DFT results

Compound & System & Method & Remark & Result \\
\hline
cyclic surface species [CH₂CH₂CHCHCH] on the Si termination of NiSi₂(111) & - & rev-vdW-DF2 & - & net Bader charge of the adsorbate -1.62 e; Δφ on adsorption at 1.15 nm² per adsorbate -0.44 eV; highest harmonic vibrational frequency of the adsorbate 2977 cm-1 \\
cyclo-C(CHCH)CHCHCHCHCH adsorbed on Mo(110) & - & rev-vdW-DF2 & - & net Bader charge of the adsorbate -1.74 e; Δφ on adsorption at 1.12 nm² per adsorbate -0.78 eV; highest harmonic vibrational frequency of the adsorbate 3087 cm-1 \\
atomic N adsorbed on α-cristobalite SiO2(101) with 4.9 Si-CH3 per nm² & adsorbate density 0.61 nm^-2 & r²SCAN+rVV10 & at best metastable, as a reacted form is lower in r2SCAN+rVV10 & net Bader charge of the adsorbate -0.02 e; VL shift upon adsorption 0.02 eV; absolute Hirshfeld spin moment of the adsorbate 2.85 μB \\
InMe3 adsorbed on a free monolayer of MoS2, with one top S in 16 missing & adsorbed as the whole molecule, 0.72 per square nanometre & r²SCAN+rVV10 & - & net Bader charge of the adsorbate -0.02 e; VL shift upon adsorption 0.11 eV \\
cyclo-C(CH₂CH₃)CH₂CH₂CHCH adsorbed on Ru(10-11) & - & rev-vdW-DF2 & - & net Bader charge of the adsorbate -0.40 e; Δφ on adsorption at 0.93 nm² per adsorbate -1.16 eV; highest harmonic vibrational frequency of the adsorbate 3010 cm-1 \\
CH₃ adsorbed on CO-precovered Rh(111) with 6.0 CO per nm² & surface cell area 1.01 nm² & rev-vdW-DF2 & - & net Bader charge of the adsorbate -0.03 e; adsorption-induced work function change -0.15 eV; highest harmonic vibrational frequency of the adsorbate 3058 cm-1 \\
Ni(CH₂CHCH) on Al/Ni-terminated NiAl(110) with 6.4 preadsorbed Al(CH₃) per nm² & surface cell area 0.94 nm² & rev-vdW-DF2 & the layer rearranges into a higher form than its reference, and a lower one may exist; an adsorbed state may be short-lived & net Bader charge of the adsorbate -2.10 e; adsorption-induced work function change -0.04 eV; highest harmonic vibrational frequency of the adsorbate 3115 cm-1 \\
HfI₄ adsorbed on a bare CoSi₂(111) slab with a Si-Co-Si surface trilayer & adsorbed as the whole molecule, 0.91 per square nanometre & r²SCAN+rVV10 & at best metastable, as a reacted form is lower in r2SCAN+rVV10 & net Bader charge of the adsorbate 0.21 e; work function change upon adsorption -0.35 eV \\